Simulation summary

According to PET-MAD-S 1.6 (machine-learned potential), orthorhombic Hf2ZrRuN4 (space group Pmmm, #47) (-0.8% biaxial strain in the (001) plane) has a strain energy of 1.953 meV/atom and a mean in-plane stress σ∥ (positive = tensile) of -3.487 GPa.
According to DFT (r2SCAN), trigonal Cd4Zn2S3Se3 (space group P-3m1, #164) has a formation enthalpy of -0.62 eV per atom.
At the r²SCAN+D3(BJ)-ATM level, hexagonal ordered W0.5Mo0.5SSe (space group P-6m2, #187) (+1% biaxial strain in the (0001) plane) shows a strain energy of 3.141 meV/atom and a mean in-plane stress σ∥ (positive = tensile) of 2.551 GPa.
According to DFT-PBEsol, Sn3As2 (space group Pn-3m) (on the lattice of Zn3As2) has a DOS near EF (about ±0.2 eV) of 0.306 states/eV per atom.
According to rev-vdW-DF2, KLiTe (space group P4/nmm) (+3% biaxial strain in the (001) plane, other dimensions held) has a CBM effective mass of 0.21 m₀.
According to DFT (r2SCAN), Pt2Mo-type VNi2 (space group Immm) (+1% uniaxial strain along [100]) (remark: without LO-TO splitting) has a highest optical phonon frequency at Γ of 276 cm⁻¹.
At the PET-OMat-S (machine-learned potential) level, orthorhombic ordered Ge0.25Si0.75O2 (space group Immm, #71) (-3% uniaxial strain along [010]) shows a strain energy of 12.02 meV/atom and a uniaxial tensile stress (negative in compression) of -15.81 GPa.
According to DFT-PBE, cubic LaAlO3 (space group Pm-3m, #221) (+1.6% biaxial strain in the (001) plane) has a lowest zone-center optical phonon frequency (negative if imaginary) of 118.7 cm⁻¹.
According to DFT-PBE, monoclinic PtNi3Si4 (space group Pm, #6) (-1.2% biaxial strain in the (010) plane) has a longest Ni bond length in the first coordination shell of 2.787 Å and a strain component in the direction normal to (010) of 1.575 %.
At the MACE-MPA-0 (machine-learned potential) level, Lu2Pt8GaSb (space group R3m) shows a mean atomic volume of 18.3 Å3/atom.
According to DFT-PBE, trigonal TaNbVN3 (space group P3m1, #156) (+1.5% uniaxial strain along [0001]) has a theoretical electronic band gap of 0.00 eV.
At the DFT (r2SCAN) level, tetragonal HfNi12Ga3 (space group P4/mmm, #123) (remark: doubtful) shows a mean atomic volume of 11.5 Å3/atom.
According to LAK, zircon GdVO4 has a CBM effective mass of 1.14 m₀.
According to DFT-PBEsol, orthorhombic ordered Ba0.5Sr0.5ZrO3 (space group Pmm2, #25) (remark: doubtful: it includes the strain energy of another functional's geometry) has a formation enthalpy of -3.35 eV per atom.
At the MACE-MPA-0 (machine-learned potential) level, Zn6Te5Se (space group P31m) shows a bulk modulus K of 47 GPa.
At the PBE+D3(BJ) level, monoclinic HfPtS4 (space group P2/m, #10) (+2% uniaxial strain along [100]) shows a lowest zone-center optical phonon frequency (negative if imaginary) of -84.21 cm⁻¹.